{"formula": "triclinic C16H11MnMoO9S2", "sg": "P-1", "xc": "r²SCAN+rVV10", "nearest neighbours (H–C) [Å]": 1.08, "nearest neighbours (C–O) [Å]": 1.15, "nearest neighbours (C–C) [Å]": 1.33, "nearest neighbours (Mn–C) [Å]": 1.76, "nearest neighbours (C–S) [Å]": 1.78, "nearest neighbours (Mo–C) [Å]": 1.99}